According to RPBE//r2SCAN+rVV10, the etch step *SbH2 + *SbH → *Sb + SbH3(g) (SbH3 forming from SbH2 and a neighbouring SbH; once the site has reacted with 3 HCl) on bare (110) surface of GaSb (1.58 nm² surface cell) (remark: not checked against measurements; other bonds change too; the initial surface may have a lower form) has a reaction energy to separated products of 0.66 eV, a reaction energy (to the separated products, at the best site found) of -0.05 eV and an energy change to the adsorbed products prior to desorption of 0.86 eV.

According to r2SCAN+rVV10, initially bare α-Al2O3(1-102), after replacing 0.8 O per nm² by S (1.22 nm² surface cell) has an average Bader charge, before surface modification, on surface Al atoms that receive 1 added S of 2.58 e, an avg. Bader partial charge, surface Al carrying 1 added S, after modification of 2.53 e, a pre-modification average Al–O back-bond distance (bonds that remain unbroken) at surface Al sites that bind 1 added S of 1.887 Å and a ⟨d(Al–O)⟩ of the intact back bonds after modification for surface Al bonded to 1 of the added S atoms of 1.894 Å.

According to RPBE//r2SCAN+rVV10, the etch step (*Ge)Ge(OH)3 + H2O(g) → *GeH + Ge(OH)4(g) (H2O breaking the last Ge-Ge back bond; once the site has reacted with 2 H2O) on Ge(111), with one H on each top Ge atom (1.25 nm² cell) (remark: r2SCAN+rVV10 missed its lab check on barriers; may include the relief of strain in an etched pit) has a reverse activation barrier with respect to the adsorbed final state of 1.63 eV.

At the r2SCAN ΔSCF on r2SCAN+rVV10 geometries level, a C atom (in C3H9O3Si; bonded to 3 H and Si; one of 2 alike) of the adsorbed product of the step O-SiMe3* + O3 → O-SiMe2(OOOMe)* (earlier: SiMe3(NMe2) binds at O-H and loses NMe2 as HNMe2) on α-cristobalite SiO2(101) with 4.9 single silanols per nm² (coverage 0.61 per nm²) (remark: not checked against measurements; the product may have lower forms) shows a shift in carbon 1s binding energy from its value for C bonded to 3 H and one Si in N,N-dimethyltrimethylsilylamine vapour of 0.19 eV.

At the r²SCAN level, one hydrogen atom introduced into the amorphous TaC structure (one cell, migration-limiting saddle on the easiest endless route, neighbours C 1.44 Å, Ta 1.86 Å, Ta 1.88 Å, zero-point energy not included) (remark: not checked against measurements; the glass itself settled at a site, which makes this unsure; for H in metallic glasses such barriers are mostly above the measured ones; a learned potential made the glass) shows an Ea,diff of 1.84 eV.

According to RPBE, interfacial Cl in the Ru(0001)/β-Si3N4(0001) coincidence-lattice supercell (interfacial solute density of one atom per 1.58 nm², 25:3 surface cells in coincidence at 30°, Si3N4 side strained by 2.6% and 2.6%) (remark: the same calculation in r2SCAN missed its lab check; an idealized interface, with no sites tried inside the Si3N4; the fracture surfaces are metastable) has a Rice-Wang strengthening energy per solute atom (positive = strengthening, negative = embrittling), solute remaining on the Ru surface of -2.95 eV.

According to r2SCAN+rVV10//rev-vdW-DF2, N2H4* → NH2NH* + H* on Ru(10-15) precovered with 1.2 dmbd nm⁻² (1.69 nm² cell, dmbd: 2,3-dimethylbutadiene) (remark: the same calculation in rev-vdW-DF2 missed its lab check on clean surfaces' barriers) has a barrier height from the adsorbed reactant to the transition state of 0.68 eV and a reverse reaction barrier with respect to separately adsorbed products of 1.29 eV.

According to r²SCAN, an excess Mg atom in non-crystalline Nb2O5 (charge q = +2, EF − E_VBM = Eg/2, mean of the per-cell minimum-energy sites) (remark: not checked against measurements; a learned potential made the glass; the glass settled further in some cells) has an incorporation energy with respect to bulk Mg of -5.55 eV and an E_sol (ref. free Mg atom) of -7.26 eV.

At the r2SCAN on HSE06 geometries level, a complex of a Ga dopant on a Mg site and a N dopant on an O site in MgO (charge +1, spin 1/2, about C2v symmetry, nucleus: Ga with 1 N at 1.99 Å and 5 O at 2.02 to 2.06 Å, part of the defect, 1.99 Å from the atom with the most spin) shows a ⁶⁹Ga quadrupole coupling constant of -23.3 MHz and a Voronoi spin population of the atom of -0.007 electrons.

At the PW6B95-D3(BJ)//ωB97X-D3(BJ) level, the pre-reactive complex for WCl5 + cyclo-(OSiH2OSiH2OSiH2OSiH2) → W(OSiH2OSiH2OSiH2OSiH2Cl)Cl4 (gas phase) (doublet; second reactant: a molecular model of a siloxane ring of four Si; surface modeled: silica) (remark: not checked against measurements; strong spin-orbit coupling is left out) shows an enthalpy relative to the separated reactants at 298 K of -53.3 kJ/mol.

According to PBEsol ΔSCF on r2SCAN+rVV10 geometries, a surface Co atom (bonded to 9 Co, and to N of the adsorbate; 0.2 Å above the adsorbate-free surface's top heavy atom; one of 3 alike) beside adsorbed atomic N on clean Co(0001) (surface coverage 1.19 nm⁻²) (remark: about the mean of a spin-split line) has a Co 2p3/2 relative binding energy (substrate line set to zero) of 0.03 eV.

According to optB88-vdW//rev-vdW-DF2, CH2N(CH2)CH2* on Al/Cu-terminated η2-CuAl(001), Miller indices in the b < c < a setting (remark: the same calculation in rev-vdW-DF2 missed its lab check) has a formation energy relative to CH4(g), NH3(g) and H2(g) of 2.51 eV.

According to HSE06+rVV10 on r2SCAN+rVV10 geometries, Mg single atom on a free-standing 1H-MoTe2 monolayer with a single O-for-Te substitution in the top Te layer (remark: the same calculation in r2SCAN+rVV10 missed its lab check) has an E_ads at the most favorable site, referenced to the isolated atom, positive for binding of 1.30 eV, a ΔETS for atom permeation, referenced to the gas-phase atom of 1.17 eV, an energy of the lowest-energy site referenced to the adatom on the pristine sheet of -0.92 eV and an energy of the penetration transition state referenced to the adatom on the pristine sheet of 1.55 eV.

At the harmonic transition-state theory on optB88-vdW//rev-vdW-DF2 level, the reaction H2O2* → 2 OH* on Rh(111) precovered with 1.9 (EtCp) per nm² (surface cell area 1.57 nm²) (remark: the same calculation in rev-vdW-DF2 missed its lab check on clean surfaces' barriers) shows a log10 kf(200 °C) in s⁻¹ of 13.0, a log10 kf(300 °C) in s⁻¹ of 13.1, a log10 kf(400 °C) in s⁻¹ of 13.1 and a log10 kb (s⁻¹ per site, unit coverages) at 300 °C of -11.2.

At the HSE06 at r2SCAN's lattice level, a complex of a Zn dopant on a Ga site and H in an interstitial position in GaAs (charge state 0, C_3v symmetry) shows a bond length r(H–As) at the defect centre (64-site cell, one-point Brillouin-zone sampling) of 1.511 Å.

At the HSE06-D3(BJ)//r2SCAN+rVV10 level, the etch step (*Si)3SiI + I(g) → (*Si)2SiI2 + *Si• (I• breaking the Si-Si back bond) on mono-H-terminated Si(111), one H per top-layer Si (1.15 nm² surface cell) (remark: not checked against measurements; without the halogen atom's spin-orbit coupling) shows an adsorption energy of the reactant in the initial state, negative when bound of -0.53 eV.

According to LDA + Kubo-Greenwood on PBEsol geometries, amorphous-phase Ni45Al30N25 (melt-quenched, collinear FM start, phonons neglected, parallel-resistor sum over the spin channels) (remark: the same calculation in PBEsol missed its lab check on glasses; spin mixing could raise it; the true value may be far higher, owing to localization; its elements have begun to separate, so it may depend on the cell's size; a learned potential made the glass) has a ρ(T → 0) of 279 μΩ-cm.

According to r²SCAN, an O atom (bonded to 1 In and 2 Ga; 3.13 Å from the defect) at interstitial H (charge +1; as a hydroxyl; nearest metals In at 2.5 Å, Ga at 2.5 Å, Zn at 2.9 Å, In at 2.9 Å and In at 3.1 Å) in amorphous In-Ga-Zn oxide (In:Ga:Zn = 5:1:3) (remark: such values missed their lab check; a learned potential made the glass; includes a lasting rearrangement of the glass) has a ¹⁷O C_Q of 5.22 MHz and an electric field gradient asymmetry parameter of 0.51.

According to r²SCAN, Be diffusion via vacancies in cubic Ni3Si (Pm-3m, No. 221) (occupying the Ni lattice site, associated with a missing Ni atom) (remark: this method missed its lab check; an upper bound) has a diffusion activation energy at constant vacancy concentration of 1.08 eV.

At the r2SCAN+rVV10 level, a C atom (bonded to H, N and C; one of 2 alike) of intact adsorbed pyridine on amorphous Ta2O5 with 4.7 OH groups/nm² (surface coverage 0.79 nm⁻²) (remark: one small patch, and a learned potential made the glass; the surface is metastable, as it has a lower form) shows an internuclear distance of the carbon-hydrogen bond of 1.08 Å, an internuclear distance of the carbon-nitrogen bond of 1.34 Å, a bond length d(C-C) of 1.38 Å and a height above the topmost non-hydrogen atom of the adsorbate-free surface of -1.4 Å.

At the HISS + transition-state theory with a kT/h prefactor level, a Ga dangling bond back-bonded to three N atoms near the Al2O3/Al0.25Ga0.75N(0001) interface (0.9 Å into the Al0.25Ga0.75N from interface 1, the Ga face, (0001), of Al0.25Ga0.75N against Al2O3, total charge 0, reaction: Ga-H → bare Ga + H on a nearby anion) (remark: one path at one site in one model; not checked against measurements) shows a log10(kf/s⁻¹) with zero-point energy correction at 125 °C of -20.6, a log10(kf/s⁻¹) with zero-point energy correction at 400 °C of -6.7, a log10 kr (s⁻¹, ZPE-corrected, T = 125 °C) of 3.9 and a log10 kr (s⁻¹, ZPE-corrected, T = 400 °C) of 7.8.

At the DD-r2SCAN level, the S–vacancy pair in cubic C (Fd-3m, No. 227) (spin magnetic moments of 0 and 1 μB in charge states 0 and -1, respectively) (remark: such values missed their lab check) shows a vertical optical emission energy, conduction band to defect, charge 0 before capture of 1.62 eV, a vertical electron photoionization energy of the defect in charge state -1 of 2.06 eV, a vertical emission energy for radiative hole capture at charge state -1 of 3.53 eV and an E_abs for hole photoemission to the valence band from q = 0 (vertical) of 3.96 eV.

At the PBE0-D3(BJ)//ωB97X-D3(BJ) level, the gas-phase dissociative ionization e⁻ + TeH(NEt2) → Te(NEt2)⁺ + H + 2 e⁻ (remark: not checked against measurements; a ground state's spin is unsure) shows a 0 K thermochemical threshold energy of 9.66 eV.

At the DD-PBE0 on HSE06 geometries level, a complex of a Mg dopant on a Si site and a Ti dopant on a Si site in 4H-SiC (4H polytype, charge -1, spin 1/2, on the quasi-cubic site of Si and the quasi-cubic site of Si, about C1 symmetry, nucleus: Si with 4 C at 1.85 to 1.89 Å, 1.85 Å from the atom with the most spin, mean of 2 alike) shows a Voronoi spin population of the atom of 0.005 electrons.